Simulation summary

[TASK on r2SCAN geometries] F-43m BAs containing 5.7×10²⁰ cm⁻³ of Ge_B defects (1.56% of B sites), neutral dopants on a regular lattice, r2SCAN cell of the dopant-free crystal, SOC off (remark: the same calculation in HSE06 missed its lab check): theoretical change in the gap between the host-like VBM and CBM on doping = -0.053 eV